{"formula": "0.5 ML O(3-fold hollow)/Mo(110)-(2×1)", "case": "N atom (bonded to 5 Mo of the surface) of reacted NF3 (split into N (on Mo) and 3 × F (on Mo)), coverage 0.89 × 10¹⁴ cm⁻²", "xc": "PBEsol ΔSCF on r2SCAN+rVV10 geometries", "remark": "its lab check passed, but had no case like this; other products may be lower", "core-level N 1s binding energy (from the Fermi level, calibrated to one measured line) [eV]": 397.64}
{"formula": "amorphous In-Ga-Zn-O (In:Ga:Zn = 1:1:4)", "case": "O atom (bonded to 2 In and 1 Zn at 1.90 to 2.12 Å), quenched sample no. 2, free of defects", "xc": "HSE06 on r2SCAN geometries", "remark": "such values missed their lab check; a learned potential made the glass", "quadrupole coupling C_Q of ¹⁷O [MHz]": 4.62}
{"formula": "bare Si(100) p(2×2) surface with tilted dimers", "case": "O atom (bonded to C) of intact adsorbed CO, coverage 0.85 × 10¹⁴ cm⁻²", "xc": "r2SCAN ΔSCF on r2SCAN+rVV10 geometries", "remark": "less sure, as electrons probably drifted into a level that the hole pulls down", "core-level O 1s binding energy (from the vacuum level of the adsorbate-free surface, calibrated to one measured line) [eV]": 538.56}
{"formula": "MgO", "sg": "Fm-3m", "case": "interstitial Ni", "xc": "r2SCAN meta-GGA", "Bader charge of the Ni atom (defect charge +3) [e]": 1.08, "Bader charge of the Ni atom (defect charge +2) [e]": 0.85, "Bader charge of the Ni atom (defect charge +1) [e]": 0.37, "Bader charge of the Ni atom (defect charge 0) [e]": -0.24}
{"formula": "gas-phase ion-pair formation e⁻ + SiMe(NC4H8) → Si(NC4H8)⁺ + CH3⁻ + e⁻", "case": "ligand: pyrrolidino", "xc": "B2GP-PLYP-D3(BJ)//ωB97X-D3(BJ)", "remark": "not checked against measurements", "thermochemical threshold energy at 0 K [eV]": 9.25}
{"formula": "[MoCl6]− in water", "case": "geometry: octahedral, multiplicity: 2", "xc": "B3LYP-D4/C-PCM with no outer waters", "highest harmonic wavenumber [cm-1]": 354}
{"formula": "the reaction Al(CH3)3* → Al(CH3)2* + CH3* on Al-terminated θ-CuAl2(001) precovered with 8.2 Cl per nm²", "case": "1.46 nm² cell", "xc": "harmonic transition-state theory on optB88-vdW//rev-vdW-DF2", "remark": "the same calculation in rev-vdW-DF2 missed its lab check on clean surfaces' barriers; the surface itself rearranges; the layer rearranges into a higher form than its reference, and a lower one may exist; any barrier to entering the layer is left out; may be too fast, as any rise to the separated fragments isn't counted", "log10 of the reaction probability per collision from the gas (300 °C, if the layer doesn't block it)": -4.4}
{"formula": "hydrogen-occupied oxygen vacancy (one H) in a-In-Ga-Zn-O, metal atomic ratio In:Ga:Zn = 2:1:3", "case": "mean across sites", "xc": "HSE06 + transition-state theory with r2SCAN prefactors", "remark": "a learned potential made the glass; not checked against measurements; in r2SCAN it would probably ionise first at some sites", "log10 of the lowest-barrier hop's rate per second (charge +1, H moves among the metals, at 100 °C)": -10.4, "log10 of the lowest-barrier hop's rate per second (charge +1, H moves among the metals, at 250 °C)": -3.6, "log10 of the lowest-barrier hop's rate per second (charge +1, H moves among the metals, at 400 °C)": 0.2}